Simulation summary

ordered Ge₀.₅Sn₀.₅S₀.₅Se₁.₅ (Cm, no. 8)
functional: rev-vdW-DF2
formation energy per atom: -0.25 eV atom⁻¹

hexagonal delafossite CuO₂Y, +2.4% (101̄0) biaxial strain, out-of-plane dimension fixed
functional: DFT (LDA)
calculated energy gap: 2.44 eV
experiment: unstrained CuO2Y (phase not stated): optical gap = 3.5 eV

MoS₄V (R3m, no. 160)
functional: rev-vdW-DF2
formation energy per atom: -1.04 eV atom⁻¹

PbSeSnTe (P6₃mc, no. 186)
functional: DFT (LDA)
remark: doubtful: it includes the strain energy of another functional's geometry
formation energy per atom: -0.15 eV atom⁻¹

IrPt₃W₄ (Fmm2, no. 42)
functional: DFT-PBEsol
average volume per atom: 15.0 Å^3/atom

AgHgLiS₄Si (Pc, no. 7)
functional: DFT-r2SCAN
orientationally averaged effective hole mass (harmonic average): 1.085 m0

PdPt₅S₁₂ (C2/m, no. 12), lattice parameters set to Pt₅PdSe₁₂ values
functional: rev-vdW-DF2
calculated smallest direct gap: 0.794 eV

CuMg₂Ni (Fm3̄m, no. 225)
functional: DFT-PBEsol
calculated energy gap: 0.00 eV